DFT results

Crystal, Space group, Case, Theory, Remark, Result
LuRe2, P63/mmc, "(10-10) surface, 4.6 Å film", HSEsol, -, density of states within about 0.2 eV of the Fermi energy 0.636 states/eV per atom
(100) VOF surface, "P41212, No. 92", 9.2 Å film, GGA-PBEsol, -, density of states within about 0.2 eV of the Fermi energy 0.432 states/eV per atom; spin polarization near the Fermi level 100 %; largest single-site spin moment (m_max) 1.675 Bohr magnetons
CuZn2Al, -, "(100) film, about 9 Å thick (on the ordered crystal's own axes), with Au for the outermost Al", PBEsol+D3(BJ), doubtful, density of states within about 0.2 eV of the Fermi energy 0.275 states/eV per atom
MoZr3C2N2, "Cm, No. 8", -, HSE06 hybrid DFT, -, density of states within about 0.2 eV of the Fermi energy 0.301 states/eV per atom
platinum aluminum germanide PtAl4Ge, -, "(101)-oriented film, about 14 Å thick (on the ordered crystal's own axes), with Tl for the outermost Al", HSE06 hybrid DFT, -, density of states within about 0.2 eV of the Fermi energy 0.175 states/eV per atom
manganese rhodium telluride MnRhTe, -, "(110)-oriented film, about 11 Å thick (on the ordered crystal's own axes), with Ni for the outermost Mn", r2SCAN meta-GGA, -, density of states within about 0.2 eV of the Fermi energy 0.613 states/eV per atom; spin polarization near the Fermi level 20.11 %; largest single-site spin moment (m_max) 4.011 Bohr magnetons
NbPd intermetallic, -, "(100)-oriented film, about 9 Å thick (on the ordered crystal's own axes)", v2-sregTM, -, density of states within about 0.2 eV of the Fermi energy 1.024 states/eV per atom
Ta4Nb3, R-3m, "(0001) surface, 19.8 Å film", r2SCAN meta-GGA, -, density of states within about 0.2 eV of the Fermi energy 1.233 states/eV per atom
erbium titanium germanide ErTiGe, -, "(001)-oriented film, about 8 Å thick, with Gd for the outermost Er", LDA (VWN), -, density of states within about 0.2 eV of the Fermi energy 0.844 states/eV per atom; spin polarization near the Fermi level 11.06 %; largest single-site spin moment (m_max) 6.941 Bohr magnetons
cobalt nickel boride CoNiB, "Fdd2, No. 43", "(010) surface, 9.2 Å film", DFT-LDA, -, density of states within about 0.2 eV of the Fermi energy 1.009 states/eV per atom
hafnium titanium nitride Hf2TiN, "Immm, No. 71", "(010) surface, 8.1 Å film", r2SCAN meta-GGA, -, density of states within about 0.2 eV of the Fermi energy 0.678 states/eV per atom
(10-10) Zr6GeBi2 surface, "P-62m, No. 189", 13.2 Å film, HSE06 hybrid DFT, -, density of states within about 0.2 eV of the Fermi energy 0.585 states/eV per atom
platinum telluride PtTe5, "Cmmm, No. 65", -, HSE06 hybrid DFT, -, density of states within about 0.2 eV of the Fermi energy 0.228 states/eV per atom
palladium nickel antimonide Pd2NiSb6, "P-31m, No. 162", "(10-10) surface, 11.4 Å film", HSE06 hybrid DFT, -, density of states within about 0.2 eV of the Fermi energy 0.453 states/eV per atom
Mg3Y3IrPt2 intermetallic, "P-62m, No. 189", "(10-10) surface, 18.9 Å film", GGA-PBEsol, -, density of states within about 0.2 eV of the Fermi energy 0.692 states/eV per atom
Ti2MoAl3 intermetallic, "Cmmm, No. 65", -, HSE12, -, density of states within about 0.2 eV of the Fermi energy 0.497 states/eV per atom
Zr2RuGe2, P4/mbm, "(100) surface, 16.1 Å film", v2-sregTM, -, density of states within about 0.2 eV of the Fermi energy 0.562 states/eV per atom
yttrium carbide Y2C, "P-3m1, No. 164", -, r2SCAN+SOC, -, density of states within about 0.2 eV of the Fermi energy 0.861 states/eV per atom; average electron speed at the Fermi level 2.245 10⁵ m/s
La3Rh2In3, C2/m, "(010) surface, 11.9 Å film", HSE06 hybrid DFT, -, density of states within about 0.2 eV of the Fermi energy 0.547 states/eV per atom
tantalum niobium carbide Ta4Nb2C5, "C2/m, No. 12", "(110) surface, 4.5 Å film", HSE06 hybrid DFT, -, density of states within about 0.2 eV of the Fermi energy 0.445 states/eV per atom
MgZrZn2, Fm-3m, "(110) surface, 11.5 Å film", HSE06 hybrid DFT, -, density of states within about 0.2 eV of the Fermi energy 0.400 states/eV per atom
(0001) 9R Li surface, "R-3m, No. 166", 5.0 Å film, vdW-DF, -, density of states within about 0.2 eV of the Fermi energy 0.529 states/eV per atom
SrMgIrO6, P312, "(11-20) surface, 7.8 Å film", GGA-PBEsol, -, density of states within about 0.2 eV of the Fermi energy 0.319 states/eV per atom
TiVN, P4/nmm, -, HSE06 hybrid DFT, -, density of states within about 0.2 eV of the Fermi energy 0.292 states/eV per atom